Calculated properties

Formula, Symmetry, System, Method, Surface energy [J/m²]
Mg(NO3)2(100) surface, "Pa-3, no. 205", "terminated by a half-occupied layer of Mg, with O beneath", DFT (r2SCAN), 0.48
ScAl3C3(10-10) surface, "P6_3/mmc, no. 194", "terminated by Al2C (out of Al3C3), with AlC2 (out of Al3C3) and 2 Sc beneath", DFT (r2SCAN), 2.06